{"compound": "Rb₂BeSe₂", "space_group": "Ibam, orthorhombic", "method": "r²SCAN+rVV10", "conduction-band density-of-states effective mass [m_0]": 0.28, "conduction band effective density of states Nc at 300 K [cm⁻³]": 3.7e+18, "splitting between the lowest and second-lowest conduction bands [eV]": 0.95, "effective mass (holes) [m_0]": 1.6, "density of states effective mass of holes [m_0]": 1.8, "valence-band effective DOS at 300 K [cm⁻³]": 5.9e+19}
{"compound": "BaRuSb₂", "space_group": "Cmcm, orthorhombic", "method": "r²SCAN+rVV10", "Ru quadrupolar coupling constant CQ (absolute value) [MHz]": 10.8, "highest nuclear quadrupole resonance frequency of ruthenium [MHz]": 3.24}
{"compound": "ScMg₅Cu₆", "space_group": "Cmmm, orthorhombic", "method": "r²SCAN", "energy width ΔE of the hyperbolic window [eV]": 0.00, "mean imaginary dielectric constant ε₂ due to interband transitions at wavelengths of 800 to 2500 nm": 52}
{"compound": "CsSeF₆", "space_group": "R3̄m, rhombohedral", "method": "r²SCAN", "formation energy per atom [eV/atom]": -2.09}
{"compound": "NbMo₃B₄", "space_group": "Amm2, orthorhombic", "method": "r²SCAN", "average QTAIM charge of Nb [e]": 1.26, "average QTAIM charge of Mo [e]": 0.68, "average QTAIM charge of B [e]": -0.82}
{"compound": "K2SiP2", "space_group": "Ibam", "method": "r²SCAN + spin-orbit coupling", "VB spin splitting [meV]": 0.00, "linear-in-k valence-band spin-splitting parameter [eV Å]": 0.00, "conduction band spin-splitting energy [meV]": 0.00, "linear spin-splitting coefficient of the conduction band [eV Å]": 0.00}
{"compound": "SrTa2O3(PO4)2", "space_group": "R-3m", "method": "r²SCAN", "avg. Bader vol. (Sr) [Å^3]": 17.7, "avg. Bader vol. (Ta) [Å^3]": 9.0, "avg. Bader vol. (P) [Å^3]": 2.8, "avg. Bader vol. (O) [Å^3]": 16.0}
{"compound": "Sc₂Mg₂Tc", "space_group": "I4/mmm, tetragonal", "method": "r²SCAN", "Im ε_inter at ħω = 3 eV": 14, "Im ε_inter at ħω = 5 eV": 5.2}
{"compound": "C16H20Cl2NiO10", "space_group": "P-1", "method": "r²SCAN+rVV10 shifted to the HSE06 gap", "refractive index at 589 nm for light polarized at 47° to a": 1.50, "n (λ = 589 nm, E at 34° to b)": 1.78, "n at 589 nm along the indicatrix axis 43° from the crystallographic c axis": 1.86}
{"compound": "NaLi2USe4", "space_group": "I4/mmm", "method": "r²SCAN", "effective mass of electrons in the (001) plane [m_0]": 2.7, "electron effective mass along the c axis [m_0]": 30}
{"compound": "RhSi₃As₂", "space_group": "P1, triclinic", "method": "r²SCAN", "bulk modulus B [GPa]": 113}
{"compound": "Ag₅Zn₂In₂", "space_group": "P1̄, triclinic", "method": "r²SCAN", "closest Ag–Zn contact distance [Å]": 2.70, "closest Ag–In contact distance [Å]": 2.88}
{"compound": "Cs5SiP3", "space_group": "Pnma", "method": "r²SCAN+rVV10", "stiffness matrix element C44 [GPa]": 6.7, "stiffness matrix element C55 [GPa]": 7.3, "stiffness matrix element C66 [GPa]": 9.5}
{"compound": "Sr₂Ga₃Ge₄", "space_group": "Cmce, orthorhombic", "method": "r²SCAN", "energy width ΔE of the hyperbolic window [eV]": 0.00, "mean imaginary dielectric constant ε₂ due to interband transitions at wavelengths of 800 to 2500 nm": 48}
{"compound": "HfNiPdPt", "space_group": "Pmmm", "method": "r²SCAN", "Pt 5d PDOS per atom integrated over occupied states": 8.9, "Pt 5d-band center vs. EF (occupied states) [eV]": -4.66}
{"compound": "Ti₂RuIr", "space_group": "Fm3̄m, cubic", "method": "r²SCAN", "volume magnetization μ0M [T]": 0.031, "spin polarization at the Fermi level [%]": 24}
{"compound": "CoNi₁₄As", "space_group": "Amm2, orthorhombic", "method": "r²SCAN", "product of resistivity and electron mean free path along the least favourable axis [×10⁻¹⁶ Ω m²]": 13.8, "transport spin polarisation [%]": 45}
{"compound": "VF₄", "space_group": "Pnnm, orthorhombic", "method": "HSE", "calculated band gap [eV]": 3.40}
{"compound": "Hf₅In₂", "space_group": "C2/m, monoclinic", "method": "r²SCAN", "Im ε_inter at ħω = 3 eV": 16, "Im ε_inter at ħω = 5 eV": 9.2}
{"compound": "Ti₃Ir₄Al₈", "space_group": "Fm3̄m, cubic", "method": "r²SCAN", "d(log moment)/d(log volume)": 8.74, "bulk modulus B [GPa]": 176}
{"compound": "CaLuCuSe3", "space_group": "Cmcm", "method": "r²SCAN + spin-orbit coupling", "SOC-corrected r2SCAN band gap [eV]": 1.30}
{"compound": "suanite (Mg₂B₂O₅)", "method": "r²SCAN", "me*[010] [m_0]": 0.40, "electron effective mass in a direction tilted 34 degrees from the a axis [m_0]": 0.51, "electron effective mass at 34° from the normal to the ab plane [m_0]": 0.60}
{"compound": "Ag₂CdMnBr₆", "space_group": "R3, rhombohedral", "method": "r²SCAN+U+rVV10 shifted to the HSE06 gap", "RI (long-wavelength limit)": 2.07, "ε∞": 4.28, "optical constant n at 589 nm": 2.14, "long-wavelength birefringence": 0.023, "refractive-index anisotropy at 589 nm": 0.024, "reciprocal dispersive power": 20}
{"compound": "Ti₂PtGa", "space_group": "P4/mmm, tetragonal", "method": "r²SCAN", "closest Pt–Ga contact distance [Å]": 2.80, "smallest titanium–titanium separation d_min [Å]": 2.80}
{"compound": "YCl₃·6H₂O", "space_group": "P2/c, monoclinic", "method": "r²SCAN + spin-orbit coupling", "VB spin splitting [meV]": 0.00, "linear-in-k valence-band spin-splitting parameter [eV Å]": 0.00, "conduction band spin-splitting energy [meV]": 0.00, "linear spin-splitting coefficient of the conduction band [eV Å]": 0.00}
{"compound": "Pd₃Au₃Ga₂", "space_group": "P6̄2m, hexagonal", "method": "r²SCAN", "Im ε_inter at ħω = 0.5 eV": 77, "Im ε_inter at ħω = 0.75 eV": 42, "Im ε_inter at ħω = 1 eV": 21, "Im ε_inter at ħω = 1.25 eV": 13, "Im ε_inter at ħω = 1.5 eV": 15, "Im ε_inter at ħω = 2 eV": 9.7}
{"compound": "Na₄CdU₃N₈", "space_group": "R3̄m, rhombohedral", "method": "r²SCAN", "Cd 4d PDOS per atom integrated over occupied states": 10, "centre of gravity of the occupied Cd 4d states with respect to the top of the valence band [eV]": -7.75, "U 6d PDOS per atom integrated over occupied states": 2.0, "centre of gravity of the occupied U 6d states with respect to the top of the valence band [eV]": -3.11, "U 5f PDOS per atom integrated over occupied states": 2.6, "centre of gravity of the occupied U 5f states with respect to the top of the valence band [eV]": -1.67}
{"compound": "Au6Zn12Ga", "space_group": "R-3", "method": "r²SCAN", "calculated band gap [eV]": 0.00}
{"compound": "FeNi12Rh5", "space_group": "Cmmm", "method": "r²SCAN", "avg. Bader vol. (Fe) [Å^3]": 9.9, "avg. Bader vol. (Ni) [Å^3]": 10.8, "avg. Bader vol. (Rh) [Å^3]": 14.2}
{"compound": "Mn₂HfF₈", "space_group": "C2/m, monoclinic", "method": "r²SCAN+U", "shear modulus [GPa]": 20.7, "E-modulus [GPa]": 54.3, "Poisson coefficient": 0.31, "ρ_calc [g/cm^3]": 5.07, "bulk modulus B [GPa]": 27.1, "universal anisotropy": 6.5}
{"compound": "Sc2RhAg", "space_group": "Fm-3m", "method": "r²SCAN", "volume-normalized absorption cross section of a small nanosphere in water (400–700 nm) [μm²/μm³]": 22, "volume-normalized absorption cross section of a small nanosphere in water (700–1350 nm) [μm²/μm³]": 8.8}
{"compound": "MgPdSi", "space_group": "P2₁/c, monoclinic", "method": "r²SCAN", "energy width ΔE of the hyperbolic window [eV]": 0.00, "mean imaginary dielectric constant ε₂ due to interband transitions at wavelengths of 800 to 2500 nm": 37}